DFT results

compound  symmetry  case  method  remark  result
Ti2NdLiO6  Pmc21, no. 26  (010)-oriented surface, terminated by 2 O over O and Li, from the bulk band edges  r2SCAN  4f levels left out  ionization potential (IP) 7.1 eV
Al6CrTi  P4/mmm, no. 123  (112)-oriented surface, terminated by Al6CrTi over Al6CrTi  r2SCAN  -  sphere-integrated magnetisation of the outermost chromium atoms 3.40 μ_B
Ta2Ca2O7  C2/m, no. 12  Ca interstitial  r2SCAN with HSE06 band edges  further charges may be stable  E_ZPL (hole capture, initial charge +1) 4.76 eV; reorganization energy for hole capture by the q = +1 defect 0.78 eV; average phonon energy for hole capture in charge state +1 75 meV; HR factor S, lower limit (h⁺ capture, charge state +1) 10.4; classical activation barrier to radiationless hole capture at a centre of charge +1 5.05 eV; emission peak energy for radiative hole capture in charge state +1 3.98 eV
chalcopyrite BeGeAs2  -  As vacancy, at the allowed chemical potentials that minimize its formation energy  r2SCAN with HSE06 band edges  -  E_form (E_F at midgap) 2.13 eV
ordered MgSe0.8S0.2  Immm, no. 71  Li replacing Mg, site at 0 0 0, multiplicity 2, Wyckoff letter a  r2SCAN with HSE06 band edges  further charges may be stable  E(0/−1) - E_VBM 0.04 eV; E_CBM - E(0/−1) 2.65 eV
t-ZrO2  -  Mo replacing Zr  r2SCAN with HSE06 band edges  -  E(+2/+1) - E_VBM 2.89 eV; E_CBM - E(+2/+1) 2.81 eV; E(+1/0) - E_VBM 3.15 eV; E_CBM - E(+1/0) 2.55 eV; E(0/−1) - E_VBM 5.09 eV; E_CBM - E(0/−1) 0.61 eV
Co12YB6  R-3m, no. 166  (02-21)-oriented surface, terminated by 2 Co over Co2B  r2SCAN  -  electron work function 4.8 eV
YOF  Pnma  Ni on Y's site  r2SCAN with HSE06 band edges  -  ZPL position for electron capture by a center of charge 0 4.16 eV; Franck–Condon relaxation energy on electron trapping by the 0 charge state 1.40 eV; average phonon energy for electron capture in charge state 0 72 meV; lower-bound Huang-Rhys factor for capture of an electron by the defect with charge 0 19.4; configuration-coordinate crossing-point barrier for electron capture by the 0 charge state 1.35 eV; photoluminescence peak energy for radiative recombination of a conduction-band electron with the defect in charge state 0 2.75 eV